When a Bi dopant on a Sb site (Bi_{Sb}) in LaSbTeY [R3m] (1/7 substitution) is calculated with HSE06 (remark: doubtful: it includes the strain energy of another functional's geometry), the substitution energy E_sub is 0.58 eV.
We ran vdW-DF-cx on a Cs dopant on a Ba site (Cs_{Ba}) in BaO6W2 [C2/m] (1/4 substitution) (remark: doubtful: it includes the strain energy of another functional's geometry) and found that its substitution energy E_sub is 4.21 eV.